1. Hf14ZrReO32 (space group P1): r2SCAN (remark: the magnetic order is undecided) magnetic moment per atom 0.02 μ_B/atom
2. Pt2Ag (space group Pnma): r2SCAN V/N 15.8 Å³/atom
3. Sr7MgAl16Si16O64 (space group P1): r2SCAN ΔE_f -3.23 eV per atom
4. tetragonal ordered Sn0.25Ge0.75 (space group P-4m2), (113) surface plane: r2SCAN+rVV10 surface energy per unit area 1.00 J/m^2
5. monoclinic BaSrLuBiO6 (space group Pc): HSE06 calculated electronic band gap 3.51 eV
6. orthorhombic CaGa2S4 (space group Cccm): DD-r2SCANH with spin-orbit coupling difference between the lowest direct and fundamental band gaps (E_dir − E_g) in DD-r2SCANH 0.12 eV
7. rhombohedral CdGa10O16 (space group R3m), (0001) surface plane: r2SCAN surface energy per unit area 0.86 J/m^2
8. rhombohedral Cs2PdAg2 (space group R-3m), (0001) surface plane: RPBE E_ads(H) from RPBE 0.05 eV, E_ads(S) from RPBE -1.288 eV, DFT-RPBE ΔΔE_ads(H − S) 1.34 eV